Calculated properties

At the HSE06 on r²SCAN geometries level, an O vacancy holding one H (charge 0; as H on metal; the missing O was bonded to 2 In and 1 Zn; nearest metals In at 1.6 Å, Zn at 2.4 Å, In at 2.4 Å, Ga at 3.0 Å and In at 3.7 Å) in low-density amorphous InGaZnO₄ (4.75 g/cm³) (remark: not checked against measurements; a learned potential made the glass; it may ionize in a larger cell; this form is never the stable one in HSE06) shows a square root of the second central moment of the full EPR spectrum due to In, Ga and H hyperfine interactions of 317.6 mT, an RMS field spread σB of the whole In, Ga and H EPR hyperfine pattern about its center of gravity (largest single-nucleus contribution excluded) of 78.2 mT and a normalized participation ratio of the spin density (~170-atom cell) of 0.047.